Simulation summary

Task: estimate the ωB97M-V//PBE0-D3(BJ) result for the gas-phase reaction AlBrCl2 → AlBrCl + Cl (remark: not checked against measurements).
Answer: heat of reaction, ΔH, at 298 K 484.2 kJ/mol

Q: What does r2SCAN-D4//ωB97X-D3(BJ) give for the gas-phase reaction Al(CH3CH(CH3)O)(CH3)2 + Si(OCH3)(OSiH3)3 → Al(CH3O)(CH3)2 + Si(OSiH3)3(OCH(CH3)2) (second reactant: a molecular model of a methoxy group; surface modeled: silica) (remark: not checked against measurements; the pair has a much lower bound form, so the molecule may stay on the site instead)?
A: The reaction enthalpy ΔHr (298 K) is -2.2 kJ/mol.

Task: estimate the ωB97M-V//ωB97X-D3(BJ) result for the gas-phase Cl/N(CH3)2 exchange between NbCl5 and Al(N(CH3)2)3 yielding Nb(N(CH3)2)Cl4 and Al(N(CH3)2)2Cl (remark: not checked against measurements).
Answer: reaction enthalpy ΔHr (298 K) -91.1 kJ/mol, ΔG of reaction at 100 °C and 1 bar -103.1 kJ/mol, ΔG of reaction at 200 °C and 1 bar -106.2 kJ/mol, ΔG of reaction at 300 °C and 1 bar -109.2 kJ/mol and ΔG of reaction at 400 °C and 1 bar -112.3 kJ/mol

Task: estimate the PBE0-D3(BJ)//ωB97X-D3(BJ) result for the gas-phase reaction Si(OCH3)3(CH2CH2CH3) + Si(O)(OSiH3)3 → Si(OCH3)3(CH2CH2CH2) + Si(OH)(OSiH3)3 (second reactant: a molecular model of a non-bridging oxygen, which is an Si-O radical; surface modeled: silica) (remark: not checked against measurements).
Answer: reaction enthalpy ΔHr (298 K) -86.3 kJ/mol

Q: What does r2SCAN-D4//PBE0-D3(BJ) give for the gas-phase reaction AlI → Al + I (remark: not checked against measurements)?
A: The heat of reaction, ΔH, at 298 K is 352.1 kJ/mol.

Task: estimate the r2SCAN-D4//PBE0-D3(BJ) result for the gas-phase reaction Al(CH3)2F → Al(CH3)F + CH3 (remark: not checked against measurements).
Answer: heat of reaction, ΔH, at 298 K 322.5 kJ/mol

Q: What does ωB97M(2)//PBE0-D3(BJ) give for the gas-phase reaction RuCp(dmpd) + H2 → RuCpH + Hdmpd (dmpd: 2,4-dimethylpentadienyl) (remark: not checked against measurements)?
A: The ΔrH(298 K) is 310.4 kJ/mol.

Task: estimate the ωB97M-V//ωB97X-D3(BJ) result for the formation of TaF4 and SiCl3F from TaF5 and SiCl3 via gas-phase abstraction (remark: this method missed its lab check on transition metals' reaction enthalpies; strong spin-orbit coupling is left out).
Answer: reaction enthalpy ΔHr (298 K) -74.7 kJ/mol, ΔG of reaction at 100 °C and 1 bar -75.7 kJ/mol, ΔG of reaction at 200 °C and 1 bar -76.1 kJ/mol, ΔG of reaction at 300 °C and 1 bar -76.5 kJ/mol and ΔG of reaction at 400 °C and 1 bar -77.0 kJ/mol

Task: estimate the ωB97M(2)//PBE0-D3(BJ) result for the gas-phase reaction Si(nPr)(OMe)3 + NH3 → Si(NH2)(OMe)3 + C3H8.
Answer: ΔrH(298 K) -65.9 kJ/mol

Q: What does PBE0-D3(BJ)//ωB97X-D3(BJ) give for the gas-phase reaction HF + cyclo[NHSiH2NHSiH2] → NH2SiH2NHSiH2F (second reactant: a molecular model of a silazane ring of two Si; surface modeled: silicon nitride) (remark: not checked against measurements; a structure keeps a stray imaginary mode)?
A: The reaction enthalpy ΔHr (298 K) is -173.7 kJ/mol.

Task: estimate the PW6B95-D3(BJ)//ωB97X-D3(BJ) result for the gas-phase abstraction Ir(MeCp)(chd) + OH → Ir(cyclo[C(CH2)CHCHCHCH])(chd) + H2O (chd: 1,3-cyclohexadiene) (remark: the same calculation in ωB97M-V missed its lab check on transition metals' reaction enthalpies).
Answer: reaction enthalpy ΔHr (298 K) -108.1 kJ/mol

Q: What does PW6B95-D3(BJ)//ωB97X-D3(BJ) give for the gas-phase oxidative addition Ru(chd)(CO)2 + SiH2Cl2 → Ru(SiH2Cl)(chd)Cl(CO)2 (chd: 1,3-cyclohexadiene) (remark: the same calculation in ωB97M-V missed its lab check on transition metals' reaction enthalpies)?
A: The reaction enthalpy ΔHr (298 K) is -55.9 kJ/mol.

Task: estimate the ωB97M-V//PBE0-D3(BJ) result for the gas-phase reaction SnH3(tBu) → SnH4 + Me2C=CH2 (remark: not checked against measurements).
Answer: ΔrH(298 K) 79.8 kJ/mol, reaction Gibbs free energy at 298 K and 1 bar 35 kJ/mol, reaction Gibbs free energy at 500 K and 1 bar 4 kJ/mol and reaction Gibbs free energy at 700 K and 1 bar -26 kJ/mol

Task: estimate the PBE0-D3(BJ) result for the gas-phase reaction CH3CHCO → CH2CHCO + H (remark: not checked against measurements).
Answer: heat of reaction, ΔH, at 298 K 359.8 kJ/mol and ΔS_reaction (T = 298 K, P = 1 bar) 115 J/(mol K)

Q: What does r2SCAN-D4//ωB97X-D3(BJ) give for the gas-phase reaction of Ru(CH2CHCHCH2)(CO)2 with SiH2Cl2 giving the oxidative-addition product Ru(CH2CHCHCH2)(SiH2Cl)Cl(CO)2 (remark: the same calculation in ωB97M-V missed its lab check on transition metals' reaction enthalpies)?
A: The reaction enthalpy ΔHr (298 K) is -42.3 kJ/mol.

Q: What does ωB97M-V//ωB97X-D3(BJ) give for the gas-phase ligand exchange Ni(CH2CHCH2)Cp + Al(CH3)3 → Ni(CH2CHCH2)(CH3) + Al(CH3)2Cp (remark: not checked against measurements)?
A: The reaction enthalpy ΔHr (298 K) is 134.6 kJ/mol, the ΔG of reaction at 100 °C and 1 bar is 125.0 kJ/mol, the ΔG of reaction at 200 °C and 1 bar is 122.2 kJ/mol, the ΔG of reaction at 300 °C and 1 bar is 119.3 kJ/mol and the ΔG of reaction at 400 °C and 1 bar is 116.4 kJ/mol.

Q: What does CCSD(T)//PBE0-D3(BJ) give for the gas-phase reaction Al(CH3CH(CH2)CH3)2(acac) → AlH(CH3CH(CH2)CH3)(acac) + CH3C(CH2)CH3 (acac: acetylacetonate) (remark: the same calculation in ωB97M-V missed its lab check)?
A: The heat of reaction, ΔH, at 298 K is 104.2 kJ/mol.

Q: What does r2SCAN-D4//PBE0-D3(BJ) give for the gas-phase reaction Sr(OEt)2 → Sr(OH)(OEt) + C2H4 (remark: not checked against measurements)?
A: The ΔrH(298 K) is 63.8 kJ/mol.

Task: estimate the r2SCAN-D4//ωB97X-D3(BJ) result for the bimolecular gas-phase addition step H2O + OsO4 → OsO3(OH)2 (remark: not checked against measurements).
Answer: reaction enthalpy ΔHr (298 K) 59.8 kJ/mol

Task: estimate the ωB97M-V//PBE0-D3(BJ) result for the gas-phase reaction HfCl3(NHiPr) → HfCl3(NH2) + propene (remark: not checked against measurements).
Answer: ΔrH(298 K) 74.1 kJ/mol, reaction Gibbs free energy at 298 K and 1 bar 16 kJ/mol, reaction Gibbs free energy at 500 K and 1 bar -25 kJ/mol and reaction Gibbs free energy at 700 K and 1 bar -67 kJ/mol

Task: estimate the r2SCAN+rVV10//PBE0-D3(BJ) result for the gas-phase reaction SiH3OCH(CH2N(CH3)2)(CH3) → SiH3OC(CH2)(CH3) + HN(CH3)2 (remark: not checked against measurements).
Answer: heat of reaction, ΔH, at 298 K 69.8 kJ/mol

Q: What does CCSD(T)//PBE0-D3(BJ) give for the gas-phase reaction TiCpEt3 → TiCpHEt2 + C2H4 (remark: not checked against measurements)?
A: The ΔrH(298 K) is 115.3 kJ/mol.

Task: estimate the ωB97M(2)//PBE0-D3(BJ) result for the gas-phase reaction SeH(SH) → Se + H2S (remark: not checked against measurements).
Answer: ΔrH(298 K) 169.1 kJ/mol

Q: What does PBE0-D3(BJ)//ωB97X-D3(BJ) give for the gas-phase protolysis Ni(CH2CHCH2)Cp + HCl → NiCpCl + CH3CHCH2 (remark: the same calculation in ωB97M-V missed its lab check on transition metals' reaction enthalpies)?
A: The reaction enthalpy ΔHr (298 K) is -75.2 kJ/mol.

Q: What does PW6B95-D3(BJ)//ωB97X-D3(BJ) give for the gas-phase reaction Si(CH3)3(OCH3) + Si(O)(OSiH3)2 → Si(CH3)3(OSi(OCH3)(OSiH3)2) (second reactant: a molecular model of a silanone, which is an Si=O; surface modeled: silica) (remark: not checked against measurements)?
A: The reaction enthalpy ΔHr (298 K) is -324.9 kJ/mol.

Task: estimate the PBE0-D3(BJ) result for the gas-phase reaction Si(NMe2)3(OtBu) → Si(NMe2)3(OH) + Me2C=CH2 (remark: not checked against measurements).
Answer: ΔrH(298 K) 65.7 kJ/mol and entropy of reaction, ΔS_rxn (T = 298 K, P = 1 bar) 201 J/(mol K)

Q: What does ωB97M-V//ωB97X-D3(BJ) (ωB97X-V for some structures) give for the gas-phase oxidative addition Ru(PhEt) + CH3CH2I → Ru(C2H5)(PhEt)I (PhEt: ethylbenzene) (remark: this method missed its lab check on transition metals' reaction enthalpies)?
A: The reaction enthalpy ΔHr (298 K) is -299.5 kJ/mol, the ΔG of reaction at 100 °C and 1 bar is -221.3 kJ/mol, the ΔG of reaction at 200 °C and 1 bar is -199.9 kJ/mol, the ΔG of reaction at 300 °C and 1 bar is -178.6 kJ/mol and the ΔG of reaction at 400 °C and 1 bar is -157.5 kJ/mol.

Task: estimate the r2SCAN-D4//PBE0-D3(BJ) result for the gas-phase reaction Al(EtCp) → AlH + cyclo[C(CHCH3)CHCHCHCH] (remark: not checked against measurements).
Answer: heat of reaction, ΔH, at 298 K 297.2 kJ/mol

Task: estimate the rev-vdW-DF2//PBE0-D3(BJ) result for the gas-phase reaction Zr(CH3)2Cp2 → ZrCp2 + C2H6 (remark: not checked against measurements).
Answer: heat of reaction, ΔH, at 298 K 165.0 kJ/mol

Task: estimate the CCSD(T)//PBE0-D3(BJ) result for the gas-phase reaction Pb(NEt2)2 → Pb(NHEt)(NEt2) + C2H4 (remark: not checked against measurements).
Answer: ΔrH(298 K) 61.8 kJ/mol

Task: estimate the PBE0-D3(BJ)//ωB97X-D3(BJ) result for gas-phase ligand exchange between SiH2I2 and BH3 to form SiH3I and BH2I (remark: not checked against measurements).
Answer: reaction enthalpy ΔHr (298 K) 1.3 kJ/mol

Task: estimate the CCSD(T)//ωB97X-D3(BJ) result for gas-phase ligand exchange between TaF5 and TiCl4 to form TaClF4 and TiCl3F (remark: not checked against measurements).
Answer: reaction enthalpy ΔHr (298 K) 15.7 kJ/mol